[scalar-relativistic r2SCAN] single gas-phase pair of neutral Ru and W atoms, lowest-energy state found, ratio of the interatomic potential to the unscreened nuclear repulsion (remark: not checked against measurements; lacks spin-orbit coupling, which matters here): screening function at r = 1.1 Å = 0.00306, screening function at r = 1.2 Å = 0.00197, screening function at r = 1.3 Å = 0.00121, screening function at r = 1.4 Å = 0.000701, screening function at r = 1.5 Å = 0.000359, screening function at r = 1.6 Å = 0.000136
[scalar-relativistic r2SCAN] single gas-phase pair of neutral Lu and Hf atoms, lowest-energy state found, ratio of the interatomic potential to the unscreened nuclear repulsion (remark: not checked against measurements; lacks spin-orbit coupling, which matters here): screening function at r = 1.1 Å = 0.00229, screening function at r = 1.2 Å = 0.00155, screening function at r = 1.3 Å = 0.00106, screening function at r = 1.4 Å = 0.000720, screening function at r = 1.5 Å = 0.000487, screening function at r = 1.6 Å = 0.000324
[scalar-relativistic r2SCAN] an isolated pair of neutral Sc and Pd atoms, lowest electronic state found, the interaction energy over the bare nuclei's repulsion (remark: not checked against measurements): screening function at r = 2 Å = -0.000429
[scalar-relativistic r2SCAN] single gas-phase pair of neutral Ca and Xe atoms, lowest-energy state found, ratio of the interatomic potential to the unscreened nuclear repulsion (remark: not checked against measurements): screening function at r = 0.25 Å = 0.177, screening function at r = 0.3 Å = 0.138, screening function at r = 0.35 Å = 0.108, screening function at r = 0.4 Å = 0.0873, screening function at r = 0.45 Å = 0.0716, screening function at r = 0.5 Å = 0.0595
[scalar-relativistic r2SCAN] single gas-phase pair of neutral Ne and Nb atoms, lowest-energy state found, ratio of the interatomic potential to the unscreened nuclear repulsion (remark: not checked against measurements): screening function at r = 1.8 Å = 0.000608, screening function at r = 2 Å = 0.000242, screening function at r = 2.2 Å = 9.18e-05, screening function at r = 2.4 Å = 3.46e-05, screening function at r = 2.6 Å = 1.3e-05
[scalar-relativistic r2SCAN] an isolated pair of neutral N and Rb atoms, lowest electronic state found, the interaction energy over the bare nuclei's repulsion (remark: not checked against measurements): screening function at r = 1.6 Å = 0.00113, screening function at r = 1.8 Å = 0.000579, screening function at r = 2 Å = -0.000121, screening function at r = 2.2 Å = -0.000514
[scalar-relativistic r2SCAN] single gas-phase pair of neutral Li and Cr atoms, lowest-energy state found, ratio of the interatomic potential to the unscreened nuclear repulsion (remark: not checked against measurements): screening function at r = 2.2 Å = -0.000884
[scalar-relativistic r2SCAN] isolated neutral Os–Os atom pair, lowest-energy state found, ratio of the interatomic potential to the unscreened nuclear repulsion (remark: not checked against measurements; lacks spin-orbit coupling, which matters here): screening function at r = 1.8 Å = -2.79e-05, screening function at r = 2 Å = -9.24e-05